Task: estimate the RPBE ΔSCF on r²SCAN+rVV10 geometries result for a surface Ru atom (bonded to 9 Ru, and to O of the adsorbate; level with the adsorbate-free surface's top heavy atom; one of 2 alike) beside intact adsorbed CF3COOH on bare Ru(0001) (coverage 0.99 per nm²) (remark: its lab check passed, but had no case like this).
Answer: Ru 3d5/2 core-level binding energy (CLBE, Fermi-level reference, aligned to one measured peak) 279.81 eV and E_B(Ru 3d5/2) − E_B(substrate Ru 3d5/2) -0.19 eV